Relaxed structures from a DFT study of the gas-phase ligand exchange Ti(N(CH3)2)2Cl2 + BH3 → TiH(N(CH3)2)Cl2 + BH2N(CH3)2

They can include metastable forms and fragments. Learned potentials proposed many of the starting structures.

An intermediate (1 B, 4 C, 2 Cl, 15 H, 2 N and 1 Ti atoms, singlet), relaxed in ωB97X-D3(BJ):
25
pbc="F F F"
Ti 0.199 0.723 0.035
C 1.652 -1.097 -2.019
H 2.289 -1.28 -1.145
H 2.138 -0.337 -2.65
H 1.555 -2.035 -2.593
N 0.327 -0.636 -1.589
C -0.56 -0.441 -2.74
H -0.167 0.348 -3.4
H -1.558 -0.141 -2.4
H -0.645 -1.381 -3.313
C -0.936 -0.208 2.727
H -1.071 -1.191 2.259
H -1.92 0.151 3.081
H -0.278 -0.324 3.607
N -0.363 0.724 1.783
C -0.152 2.061 2.325
H -1.11 2.508 2.644
H 0.286 2.733 1.569
H 0.547 2.029 3.179
Cl 2.348 1.329 0.102
Cl -0.997 2.313 -0.98
B -0.283 -1.402 -0.414
H 0.545 -1.209 0.512
H -0.595 -2.557 -0.504
H -1.252 -0.678 -0.075

The reactants' complex (1 B, 4 C, 2 Cl, 15 H, 2 N and 1 Ti atoms, singlet), relaxed in ωB97X-D3(BJ):
25
pbc="F F F"
Ti -0.438 0.819 0.182
C 2.13 0.4 1.062
H 2.745 1.263 1.374
H 2.791 -0.469 0.893
H 1.456 0.159 1.899
N 1.372 0.709 -0.145
C 2.199 1.004 -1.298
H 2.814 0.127 -1.574
H 1.575 1.276 -2.159
H 2.882 1.845 -1.081
C -0.313 -2.095 0.824
H -0.863 -2.861 0.25
H 0.692 -1.999 0.393
H -0.222 -2.45 1.867
N -1.006 -0.824 0.769
C -2.361 -0.857 1.299
H -2.825 0.14 1.244
H -2.357 -1.164 2.36
H -2.991 -1.559 0.725
Cl -2.145 1.944 -1.038
Cl -0.629 2.211 1.955
B -1.279 0.769 -2.324
H -0.397 0.203 -1.644
H -2.077 -0.053 -2.679
H -0.751 1.462 -3.151
